Ti₃P₂S₃ (space group P6̄2m, No. 189), -0.5% (0001) biaxial strain | PET-MAD-S 1.6 (machine-learned potential) | strain energy 0.957 meV per atom | mean in-plane stress σ∥ (positive = tensile) -1.812 GPa
RuCoNiSi₆ (space group P3m1, No. 156), +0.75% (0001) biaxial strain | MACE-MPA-0 (machine-learned potential) | strain energy 0.919 meV per atom | mean in-plane stress σ∥ (positive = tensile) 1.420 GPa
TiO₂ (titanium dioxide) (space group Pnma, No. 62), -3% (001) biaxial strain | Buckingham (force field) (remark: doubtful: it relaxed to a cell whose proportions differ from the given one's by over 8%) | strain energy 4.352 meV per atom | mean in-plane stress σ∥ (positive = tensile) -1.419 GPa
Sc₃BiO₆ (space group R3, No. 146), +1.5% [0001] uniaxial strain, lateral dimensions fixed | MACE-MPA-0 (machine-learned potential) | strain energy 1.855 meV per atom | stress along the uniaxial loading direction (positive for tension) 2.994 GPa
SnSiO4 (space group P2), -1.6% biaxial strain in the (100) plane | DFT-PBEsol | strain energy 1.404 meV per atom | mean in-plane stress σ∥ (positive = tensile) -0.834 GPa
Ti₃Pt₃Ge₂Si (space group P3m1, No. 156), (0001) in-plane biaxial strain of +1%, no out-of-plane cell relaxation | DFT-PBE | strain energy 3.950 meV per atom | mean in-plane stress σ∥ (positive = tensile) 3.498 GPa
Ni₃Au (space group Imm2, No. 44), +1.5% (010) biaxial strain | EAM (force field) | strain energy 4.173 meV per atom | mean in-plane stress σ∥ (positive = tensile) 3.366 GPa
Mo2SSe2Te (space group P3m1), -0.8% biaxial strain in the (0001) plane | PBE+D3(BJ) | strain energy 1.920 meV per atom | mean in-plane stress σ∥ (positive = tensile) -1.800 GPa
WMo2 (space group P-3m1), -1% biaxial strain in the (0001) plane | DFT (LDA) (remark: doubtful) | strain energy 4.348 meV per atom
Pt₂CuAl (space group P4/mmm, No. 123), +1.2% uniaxial strain parallel to [001] | MACE-MPA-0 (machine-learned potential) | strain energy 0.806 meV per atom | stress along the uniaxial loading direction (positive for tension) 1.539 GPa
chalcopyrite ZnSnP2 (space group I-42d), -1.5% uniaxial strain along [001] | DFT-PBEsol | strain energy 1.186 meV per atom | stress along the uniaxial loading direction (positive for tension) -1.081 GPa
CsVBr₃ (space group P6₃/mmc, No. 194), (101̄0) in-plane biaxial strain of +4.5%, no out-of-plane cell relaxation | SevenNet-l3i5 (machine-learned potential) (remark: not the ground state) | strain energy 11.12 meV per atom | mean in-plane stress σ∥ (positive = tensile) 1.048 GPa
Nd₂NiO₄ (space group I4/mmm, No. 139), +2% (110) biaxial strain | PET-OMat-S (machine-learned potential) | strain energy 10.07 meV per atom | mean in-plane stress σ∥ (positive = tensile) 5.560 GPa
Tl₃SbTe₃ (space group R3m, No. 160), strained +4.5% in shear between [11̄00] and [0001] | PET-MAD-S 1.6 (machine-learned potential) | strain energy 1.131 meV per atom | stress in shear 0.211 GPa
W₃AlC₂ (space group P6₃/mmc, No. 194), (0001) in-plane biaxial strain of +2.25%, no out-of-plane cell relaxation | DFT (LDA) (remark: doubtful) | strain energy 21.41 meV per atom
Pt2AuAg (space group P2/m), +3.6% shear strain between [010] and [001] | EAM (force field) | strain energy 3.316 meV per atom | stress in shear 1.887 GPa